rhombohedral SrCu (R-3m), (11-20) facet, d_slab = 6.4 Å
functional: PBEsol
calculated bandgap: 0.0 eV

Sc6Co3As2P (C2)
functional: PBEsol+DMFT
maximum PM-phase persistent d-shell moment: 0.288 μ_B
largest equal-time local magnetic moment of any d shell: 1.443 μ_B
mass enhancement m*/m: 1.316

tetragonal Zr₂CuAu₃ (P4mm)
functional: PET-OMat-S (machine-learned potential)
V/N: 18 Å³ per atom

tetragonal Zr₃Pd₂In (P4/mmm), (110) facet, d_slab = 8.9 Å
functional: PBEsol
DOS within ~0.2 eV of EF: 1.061 states/eV per atom